Calculated properties

Q: What does r2SCAN with a full core hole give for an O atom (neighbours Ga at 1.95 Å (which has 4 O), Zn at 2.11 Å (4 O), Zn at 2.17 Å (5 O), In at 2.20 Å (5 O); 2.24 Å from the defect) at an O vacancy (charge +2; the missing O was bonded to 1 In, 1 Ga and 2 Zn; nearest metals Zn at 1.9 Å, Ga at 2.4 Å, Zn at 2.5 Å, In at 2.6 Å and Ga at 3.4 Å) in amorphous InGaZnO4 (remark: such values missed their lab check; a learned potential made the glass; includes a lasting rearrangement of the glass)?
A: The O K-edge XAS onset shift vs. the same atom in the defect-free structure is 0.31 eV and the O K-edge XAS centroid shift vs. the same atom in the defect-free structure is -0.32 eV.